PBEsol on HSE06 geometries predicts that La on Hf's site next to W on Hf's site in monoclinic HfO2 (P21/c) (charge -2, spin 3/2, about C1 symmetry, nucleus: Hf with 7 O at 2.04 to 2.23 Å, 3.35 Å from the atom with the most spin) has a net spin within the atom's Voronoi cell of 0.016 electrons.